- five-coordinate site of α-AlF3(01-12), reaction Al* + 3 F* + Hacnac(g) → Al vacancy + AlF2(acnac)(g) + HF(g) (acnac = 4-iminopent-2-en-2-olate) at a top Al atom (originally bonded to 5 F), 1.92 nm² cell: ωB97M-V//r2SCAN+rVV10 (remark: r2SCAN+rVV10 missed its lab check on which materials etch) net reaction energy per atom removed 4.39 eV
- fluorinated α-Al2O3(0001), with 10.2 F per nm², reaction Al* + 3 F* + NH3(g) → Al vacancy + AlF3(NH3)(g) at a top Al atom (originally bonded to 3 F and 3 O), in a rebuilt form of the surface, 1.37 nm² cell: HSE06-D3(BJ)//r2SCAN+rVV10 (remark: not checked against measurements; the starting site has a lower form; the surface has many rebuilt forms, and lower ones may exist) net reaction energy per atom removed 2.72 eV
- (110) surface of MgF2, reaction Mg* + 2 F* + 2 CH4(g) → Mg vacancy + Mg(CH3)2(g) + 2 HF(g) at a top Mg atom (originally bonded to 5 F), 1.58 nm² cell: rev-vdW-DF2//r2SCAN+rVV10 (remark: r2SCAN+rVV10 missed its lab check on which materials etch) net reaction energy per atom removed 9.55 eV
- (010) surface of YF3, reaction Y* + 3 F* + 2 SiH4(g) → Y vacancy + YH2F(g) + 2 SiH3F(g) at a top Y atom (originally bonded to 8 F), 1.66 nm² cell: rev-vdW-DF2//r2SCAN+rVV10 (remark: r2SCAN+rVV10 missed its lab check on which materials etch) net reaction energy per atom removed 8.23 eV
- fluorinated m-ZrO2(-111) with 18.0 F/nm², reaction Zr* + 4 F* + 3 HCl(g) → Zr vacancy + ZrFCl3(g) + 3 HF(g) at a top Zr atom (originally bonded to already come out onto the surface, 6.4 Å from its site, and has 6 F), in a rebuilt form of the surface, 1.33 nm² cell: HSE06-D3(BJ)//r2SCAN+rVV10 (remark: r2SCAN+rVV10 missed its lab check on which materials etch; the surface has many rebuilt forms, and lower ones may exist; the surface is metastable, as it has a lower form) net reaction energy per atom removed 2.89 eV
- solid NiCl2 (R-3m), etch reaction NiCl2(s) + HBr(g) → NiClBr(g) + HCl(g): rev-vdW-DF2//r2SCAN+rVV10 (remark: only r2SCAN+rVV10 has a lab check's verdict) net reaction energy per atom removed 1.87 eV
- m-HfO2(-111) chlorinated to 9.2 Cl per nm², reaction Hf* + 4 Cl* + Htfac(g) → Hf vacancy + HfCl3(tfac)(g) + HCl(g) (tfac = trifluoroacetylacetonate) at a top Hf atom (originally bonded to 4 O and 3 Cl), 1.31 nm² cell: r2SCAN+rVV10 (remark: this method missed its lab check on which materials etch; includes the strain of a crowded layer; may include a rearrangement of the surface) net reaction energy per atom removed 1.22 eV
- InF3(01-12), reaction In* + 3 F* + 2 Hhfac(g) → In vacancy + InF(hfac)2(g) + 2 HF(g) at a top In atom (originally bonded to 6 F), 1.17 nm² cell: HSE06-D3(BJ)//r2SCAN+rVV10 (remark: r2SCAN+rVV10 missed its lab check on which materials etch) net reaction energy per atom removed 3.57 eV
- solid LaF3 (P-3c1), etch reaction LaF3(s) + 2 NMe3(g) → LaF3(NMe3)2(g): ωB97M-V//r2SCAN+rVV10 (remark: only r2SCAN+rVV10 has a lab check's verdict) net reaction energy per atom removed 2.62 eV
- solid TiO2 (P42/mnm), etch reaction TiO2(s) + 4 Hacac(g) → Ti(acac)4(g) + 2 H2O(g): ωB97M-V//r2SCAN+rVV10 (remark: only r2SCAN+rVV10 has a lab check's verdict) net reaction energy per atom removed 0.75 eV
- GaF3(01-12) at its fivefold site, reaction Ga* + 3 F* + C2H6(g) → Ga vacancy + GaF2(C2H5)(g) + HF(g) at a top Ga atom (originally bonded to 5 F), 2.01 nm² cell: HSE06-D3(BJ)//r2SCAN+rVV10 (remark: r2SCAN+rVV10 missed its lab check on which materials etch) net reaction energy per atom removed 4.73 eV
- solid Ga2O3 (C2/m), etch reaction 1/2 Ga2O3(s) + 3 H(Me2amd)(g) → Ga(Me2amd)3(g) + 1.5 H2O(g) (Me2amd = N,N'-dimethylacetamidinate): ωB97M-V//r2SCAN+rVV10 (remark: only r2SCAN+rVV10 has a lab check's verdict) net reaction energy per atom removed 1.35 eV
- ScF3(100), fivefold site, reaction Sc* + 3 F* + 2 Si(CH3)3(OCH3)(g) → Sc vacancy + ScF(OCH3)2(g) + 2 SiF(CH3)3(g) at a top Sc atom (originally bonded to 5 F), 1.62 nm² cell: HSE06-D3(BJ)//r2SCAN+rVV10 (remark: r2SCAN+rVV10 missed its lab check on which materials etch; the vacancy's form may be peculiar to r2SCAN+rVV10) net reaction energy per atom removed 5.78 eV
- amorphous HfF4, reaction Hf* + 4 F* + Zn(C2H5)2(g) → Hf vacancy + HfF3(C2H5)(g) + ZnF(C2H5)(g) at a top Hf atom (originally bonded to 6 F), 1.39 nm² cell: ωB97M-V//r2SCAN+rVV10 (remark: r2SCAN+rVV10 missed its lab check on which materials etch; one site of one small amorphous model) net reaction energy per atom removed 4.09 eV
- amorphous-phase AlOF, reaction Al* + 3 F* + 2 HBr(g) → Al vacancy + AlFBr2(g) + 2 HF(g) at a top Al atom (originally bonded to 4 F and 2 O), in a rebuilt form of the surface, 1.39 nm² cell: RPBE//r2SCAN+rVV10 (remark: r2SCAN+rVV10 missed its lab check on which materials etch; one site of one small amorphous model) net reaction energy per atom removed 3.43 eV
- bare wurtzite ZnO(10-10), reaction Zn* + 2 HCOOH(g) → Zn vacancy holding 2 H + Zn(HCOO)2(g) at a top Zn atom (originally bonded to 3 O), 1.34 nm² cell: HSE06-D3(BJ)//r2SCAN+rVV10 (remark: r2SCAN+rVV10 missed its lab check on which materials etch) net reaction energy per atom removed -0.23 eV
- solid CuCl2 (C2/m), etch reaction CuCl2(s) + TMEDA(g) → CuCl2(TMEDA)(g) (TMEDA = tetramethylethylenediamine): HSE06-D3(BJ)//r2SCAN+rVV10 (remark: only r2SCAN+rVV10 has a lab check's verdict) net reaction energy per atom removed 0.17 eV
- HfF4(100) plus one HfF4 unit, reaction Hf* + 4 F* + 4 Hhfac(g) → Hf(hfac)4(g) + 4 HF(g) at the added Hf atom (originally bonded to 6 F), 1.52 nm² cell: HSE06-D3(BJ)//r2SCAN+rVV10 (remark: r2SCAN+rVV10 missed its lab check on which materials etch) net reaction energy per atom removed 1.16 eV
- beta-ZrF4 (-111), reaction Zr* + 4 F* + 2 Zn(C2H5)2(g) → Zr vacancy + ZrF2(C2H5)2(g) + 2 ZnF(C2H5)(g) at a top Zr atom (originally bonded to 6 F), 1.80 nm² cell: r2SCAN+rVV10 (remark: this method missed its lab check on which materials etch) net reaction energy per atom removed 5.08 eV
- solid MgO (Fm-3m), etch reaction MgO(s) + 2 Htfac(g) → Mg(tfac)2(g) + H2O(g) (tfac = trifluoroacetylacetonate): r2SCAN+rVV10 net reaction energy per atom removed 0.24 eV
- solid In2O3 (Ia-3), etch reaction 1/2 In2O3(s) + 3 CF3COOH(g) → In(CF3COO)3(g) + 1.5 H2O(g): RPBE//r2SCAN+rVV10 (remark: only r2SCAN+rVV10 has a lab check's verdict) net reaction energy per atom removed -0.27 eV
- (001) surface of SnF4, reaction Sn* + 4 F* + 2 SiCl4(g) → Sn vacancy + SnF2Cl2(g) + 2 SiFCl3(g) at a top Sn atom (originally bonded to 6 F), 1.65 nm² cell: rev-vdW-DF2//r2SCAN+rVV10 (remark: r2SCAN+rVV10 missed its lab check on which materials etch) net reaction energy per atom removed 1.53 eV